| compound | symmetry | method | result | measured |
|---|---|---|---|---|
| C4H14Cl2N2S2Te | P-1, No. 2 | r2SCAN+rVV10 | elastic modulus c24 -0.2 GPa; elastic modulus c25 1.8 GPa; elastic modulus c26 -0.3 GPa; elastic modulus c34 0.8 GPa; elastic modulus c35 -0.4 GPa; elastic modulus c36 0.2 GPa | - |
| Al1 Au2 Pd1 | Fmmm, No. 69 | r2SCAN meta-GGA | unsigned quadrupole coupling constant (QCC) of Al 6.20 MHz; highest nuclear quadrupole resonance frequency of aluminum 1.76 MHz | - |
| Au4 Ga4 In3 | Immm, No. 71 | r2SCAN meta-GGA | interband ε_2 at 3 eV 10; interband ε_2 at 5 eV 3.2 | - |
| CuHAsO4·H2O | P-1, No. 2 | r2SCAN+U+rVV10 | formation energy relative to the convex hull 0.0 meV atom⁻¹; calculated density 3.73 g/cc | density 3.65 g/cm³ |
| C12H12CuN10O6 | P-1, No. 2 | r2SCAN+rVV10 | effective mass of electrons at an angle of 2° to the crystallographic c axis 24 m_0 | - |
| Mn3 Rh1 Se6 | R3, No. 146 | r2SCAN meta-GGA | n(Mn 3d) per atom summed over filled states 5.3; barycentre of the filled part of the Mn 3d band referenced to the Fermi energy -3.63 eV; n(Rh 4d) per atom summed over filled states 7.9; barycentre of the filled part of the Rh 4d band referenced to the Fermi energy -2.86 eV; n(Se 4p) per atom summed over filled states 4.6; barycentre of the filled part of the Se 4p band referenced to the Fermi energy -3.40 eV | - |
| Co1 Cr1 Li2 O4 | P2/m, No. 10 | r2SCAN+U | EFG V_zz (Co) 0.73 ×10²¹ V/m²; asymmetry parameter of the electric field gradient at Co 0.74; unsigned quadrupole coupling constant (QCC) of Co 7.38 MHz; highest nuclear quadrupole resonance frequency of cobalt 1.49 MHz; EFG V_zz (Cr) 1.03 ×10²¹ V/m²; asymmetry parameter of the electric field gradient at Cr 0.82 | - |
| Cs1 Li1 Pa1 S3 | Cmcm, No. 63 | r2SCAN+rVV10 | conduction-band effective mass 8.50 m_0 | - |
| S1 Te2 Y6 | C2/m, No. 12 | r2SCAN+rVV10 | shortest Y–S bond length 2.69 Å; shortest Y–Te bond length 3.12 Å | - |
| HfCrAl | Imma | r2SCAN meta-GGA | N(E_F) 0.85 per eV per atom | - |
| Ba5 Nb2 O11 | C2/c, No. 15 | r2SCAN shifted to the HSE06 gap | n at 589 nm along the indicatrix axis 3° from the crystallographic c axis 2.03; refractive index n_b at 589 nm 2.03; refractive index at 589 nm nearly normal to the bc plane 2.04 | - |
| F5 Na1 Rh1 | C2/c, No. 15 | r2SCAN meta-GGA | ΔH_f -2.13 eV per atom | - |